Calculated properties

Compound & Case & Theory & Remark & Initial-state O 1s binding-energy shift (relative to its element's mean in the defect-free film) [eV] & Initial-state O 1s binding-energy shift (relative to the same atom without the defect) [eV] \\
\hline
amorphous InGaZnO$_4$ & O atom (bonded to 1 In, 1 Ga and 1 Zn; to 1 In, 1 Ga and 2 Zn without the defect; 3.20 Å from the defect) at interstitial H (charge -1; as a hydroxyl; nearest metals Ga at 2.5 Å, Ga at 2.5 Å, Zn at 2.6 Å, Zn at 3.0 Å and In at 3.3 Å) & DFT (r2SCAN) & not checked against measurements; a learned potential made the glass; it may ionize in a larger cell; metals trap two of the electrons, and in HSE06 such forms are almost never as stable as charge +1; includes a lasting rearrangement of the glass; without the cell's charged background, about 0.2 eV higher per unit of positive charge; with the core hole its sign may differ & -0.48 & -1.61 \\